Simulation summary

Compound; System; Functional; Remark; Energy change on adsorption of the intact molecule (negative if bound) [eV]
a-Si₃N₄ with 4.3 NH₂/nm² and 4.3 NH/nm²; Co(CO)3(NO) adsorbed, slab cell with a surface area of 1.16 nm²; rev-vdW-DF2//r2SCAN+rVV10; "not checked against measurements; one patch of a glass that a learned potential made; the reference surface relaxed to a lower form; the slab has a lower form"; -0.42
m-ZrO₂(1̄11) hydroxylated with 4.5 bridging OH nm⁻²; dicarbonyl(cyclopentadienyl)(ethyl)ruthenium adsorbed, slab cell with a surface area of 1.33 nm²; rev-vdW-DF2//r2SCAN+rVV10; not checked against measurements; -0.71
amorphous SiO₂ with 4.1 OH/nm²; "MoOCl4 adsorbed on a full inhibitor layer of acetic acid (bound by AcOH + OH* → C2H3O2* + H2O; 3.4 per nm²), less one molecule per cell,, slab cell with a surface area of 1.45 nm²"; optB88-vdW//r2SCAN+rVV10; "not checked against measurements; one patch of a glass that a learned potential made; the slab has a lower form"; -1.01
W(110) (clean surface); "Mo(CO)6 adsorbed on a full inhibitor layer of trichloro(propyl)silane (bound by Si(nPr)Cl3 → SiC3H7* + 3 Cl*; 1.3 per nm²), less one molecule per cell,, slab cell with a surface area of 1.48 nm²"; optB88-vdW//r2SCAN+rVV10; "not checked against measurements; the adsorbed molecule has taken so much charge that it has all but reacted"; -4.59
amorphous Al₂O₃ with 7.2 OH/nm²; "tetrakis(dimethylamido)hafnium adsorbed on a full inhibitor layer of aniline (bound by aniline + OH* → C6H6N* + H2O; 4.5 per nm²), slab cell with a surface area of 1.11 nm²"; HSE06-D3(BJ)//r2SCAN+rVV10; "not checked against measurements; one patch of a glass that a learned potential made; the slab has a lower form"; -0.75
amorphous TiO₂ with 4.1 OH/nm²; "TiCl4 adsorbed on a full inhibitor layer of aniline (bound by aniline + OH* → C6H6N* + H2O; 2.7 per nm²), slab cell with a surface area of 1.46 nm²"; rev-vdW-DF2//r2SCAN+rVV10; "not checked against measurements; one patch of a glass that a learned potential made"; -1.57
amorphous Ta₂O₅ with 4.7 OH/nm²; "HfCl4 adsorbed on a full inhibitor layer of acetic acid (bound by AcOH + OH* → C2H3O2* + H2O; 3.9 per nm²), less one molecule per cell,, slab cell with a surface area of 1.27 nm²"; r2SCAN+rVV10; "not checked against measurements; one patch of a glass that a learned potential made; the slab has a lower form"; -2.04
Ru(0001) (clean surface); "MoCl5 adsorbed on a full inhibitor layer of butanal (bound by butanal → C4H7O* + ½ H2; 3.8 per nm²), slab cell with a surface area of 1.57 nm²"; optB88-vdW//r2SCAN+rVV10; "not checked against measurements; it binds more strongly between the inhibitors; the adsorbed precursor is ionized, so this holds only at about one per cell"; -1.36
amorphous HfO₂ with 6.7 OH/nm²; "methoxo(methyl)bis(methylcyclopentadienyl)hafnium adsorbed on a full inhibitor layer of butylphosphonic acid (bound by BuPO3H2 + OH* → PC4H10O3* + H2O; 3.3 per nm²), slab cell with a surface area of 1.19 nm²"; optB88-vdW//r2SCAN+rVV10; "not checked against measurements; one patch of a glass that a learned potential made"; -1.18
bare TiN(100) surface; "bis(ethylbenzene)molybdenum adsorbed on a full inhibitor layer of butanal (bound by butanal → C4H7O* + ½ H2; 5.6 per nm²), slab cell with a surface area of 1.78 nm²"; r2SCAN+rVV10; "not checked against measurements; its electronic state is in doubt"; -0.69
clean Si(100)-p(2×2) with buckled dimers; PCl3 adsorbed, slab cell with a surface area of 1.18 nm²; r2SCAN+rVV10; -; -1.09
Cu(100) (clean surface); "HfCl4 adsorbed on a full inhibitor layer of aniline (bound by aniline → C6H6N* + ½ H2; 3.9 per nm²), slab cell with a surface area of 1.01 nm²"; optB88-vdW//r2SCAN+rVV10; not checked against measurements; -0.74
Mo(110) (clean surface); "MoOCl4 adsorbed on a full inhibitor layer of butanethiol (bound by BuSH → C4H9S* + ½ H2; 5.9 per nm²), slab cell with a surface area of 1.54 nm²"; r2SCAN+rVV10; "not checked against measurements; it binds more strongly between the inhibitors; the adsorbed precursor is ionized, so this holds only at about one per cell"; -2.08
clean C54-TiSi₂(001); "MoCl5 adsorbed on a full inhibitor layer of pyridine (bound by pyridine → C5H4N* + H*; 3.8 per nm²), less one molecule per cell,, slab cell with a surface area of 1.57 nm²"; rev-vdW-DF2//r2SCAN+rVV10; "not checked against measurements; includes a rearrangement of the surface; the slab has a lower form"; -4.05
bare Co(0001); Hf(NO3)4 adsorbed, 0.84 nm² cell; r2SCAN+rVV10; a lower, reacted state exists; -2.66
OH-covered Cu₂O(100) (5.6 bridging OH per nm²), a model for native Cu oxide; "H2 adsorbed on a full inhibitor layer of bis(dimethylamino)dimethylsilane (bound by SiMe2(NMe2)2 + H* → SiC4H12N* + C2H7N; 1.4 per nm²), slab cell with a surface area of 1.43 nm²"; rev-vdW-DF2//r2SCAN+rVV10; r2SCAN+rVV10 missed its lab check on layers' densities and losses; -0.03
Pt(111) (clean surface); "H2O adsorbed on a full inhibitor layer of (dimethylamino)trimethylsilane (bound by SiMe3(NMe2) → SiC5H14N* + ½ H2; 1.8 per nm²), slab cell with a surface area of 1.67 nm²"; rev-vdW-DF2//r2SCAN+rVV10; r2SCAN+rVV10 missed its lab check on layers' densities and losses; -0.30
disordered RuO₂/Ru(0001) with 3.8 OH nm⁻², a stand-in for ruthenium's native oxide; tricarbonyl(trimethylenemethane)ruthenium adsorbed, slab cell with a surface area of 1.57 nm²; optB88-vdW//r2SCAN+rVV10; "not checked against measurements; includes a change of the surface's moments; its electronic state is in doubt; one patch of a glass that a learned potential made; the adsorbed molecule has a nearly broken bond"; -0.79
model native oxide of W: a-WO₃, 4.1 OH nm⁻²; "MoO2Cl2 adsorbed on a full inhibitor layer of ethanol (bound by EtOH + OH* → C2H5O* + H2O; 3.4 per nm²), less one molecule per cell,, slab cell with a surface area of 1.46 nm²"; rev-vdW-DF2//r2SCAN+rVV10; "not checked against measurements; one patch of a glass that a learned potential made"; -0.56